Compound  Case  Method  Remark  d(O–Ta) [angstrom]  O(surface)-Ta(adsorbate) bond distance [angstrom]
a-Ta2O5 (4.7 OH/nm²)  surface O atom (bonded to Ta, and to Ta of the adsorbate; 0.4 Å below the adsorbate-free surface's top heavy atom) beside the adsorbed product of the step O-Ta(NtBu)(NEt2)2* + H2O → O-Ta(NtBu)(NEt2)(OH)* + HNEt2 (earlier: Ta(NtBu)(NEt2)3 binds at O-H and loses NEt2 as HNEt2), adsorbed at a surface density of 0.79 × 10¹⁴ per cm²  r2SCAN+rVV10  one small patch, and a learned potential made the glass; the surface is metastable, as it has a lower form; the product may have lower forms  1.86  1.96